PBEsol gives Sb substituting for Co in Mg2CoZnO4 (space group Pmm2) (substituted fraction x = 1/4) a unit-cell parameter a of 3.005 Å, a b lattice parameter of 3.028 Å, a length of lattice vector c of 8.617 Å, a mean distance between the dopant and its 6 nearest neighbours of 2.254 Å and a ΔV/V (per-atom volumes) of 4.748 %.

PBE+D3(BJ) predicts that NbSe2 (niobium diselenide) (space group P63/mmc) has a unit-cell parameter a of 3.424 Å, a length of lattice vector c of 12.17 Å, a calculated density of 6.742 g/cm³, a mean NN distance of 2.593 Å and a mean interlayer distance of 6.084 Å. As measured, it has a = 3.44 Å and a density of 6.3 g/cm³ (hexagonal, 298 K).